Crystal  Symmetry  Case  Functional  Remark  Result
tetragonal InH2F  P4/mmm  -1% (001) biaxial strain  GGA-PBEsol  -  density of states within about 0.2 eV of the Fermi energy 0.067 states/eV per atom; E_strain 1.256 meV per atom; ⟨σ_∥⟩ (tension positive) -1.348 GPa
monoclinic RhRu2Al6  C2/m  under an applied pressure of 15 GPa  optB88-vdW  doubtful  density of states within about 0.2 eV of the Fermi energy 0.303 states/eV per atom
cubic CeB6  Pm-3m  -  GGA-PBEsol  doubtful  density of states within about 0.2 eV of the Fermi energy 0.728 states/eV per atom; spin polarisation of the electronic states near the Fermi level 58.47 %
cubic Ru3Pt  Pm-3m  same cell size and shape as Fe3Pt  GGA-PBEsol  -  density of states within about 0.2 eV of the Fermi energy 0.853 states/eV per atom; mean Fermi velocity ⟨v_F⟩ 6.952 10⁵ m/s
fluorite-type NiSi2  -  under an applied pressure of 12 GPa  WC  -  density of states within about 0.2 eV of the Fermi energy 0.290 states/eV per atom; mean Fermi velocity ⟨v_F⟩ 6.340 10⁵ m/s
TaVC  P3m1  -  r²SCAN  -  density of states within about 0.2 eV of the Fermi energy 0.320 states/eV per atom; mean Fermi velocity ⟨v_F⟩ 2.991 10⁵ m/s
Mo2Ru5Co  Amm2  +2% biaxial strain in the (010) plane  GGA-PBE  -  density of states within about 0.2 eV of the Fermi energy 0.929 states/eV per atom; E_strain 18.57 meV per atom; ⟨σ_∥⟩ (tension positive) 10.64 GPa
trigonal In2NP  P3m1  -  revPBE  -  density of states within about 0.2 eV of the Fermi energy 0.120 states/eV per atom
Ag  -  -  optB88-vdW  doubtful  density of states within about 0.2 eV of the Fermi energy 0.275 states/eV per atom
hexagonal SiC  P6_3/mmc  -  GGA-PBE  -  density of states within about 0.2 eV of the Fermi energy 0.117 states/eV per atom; ΔE (vs. P3m1 phase) 558.7 meV per atom
rhombohedral Nb4WSi5  R-3m  -  GGA-PBE  -  density of states within about 0.2 eV of the Fermi energy 0.653 states/eV per atom
IrAsI  -  isolated sheet, isotropic in-plane strain of -1.5%  GGA-PBEsol  -  density of states within about 0.2 eV of the Fermi energy 0.848 states/eV per atom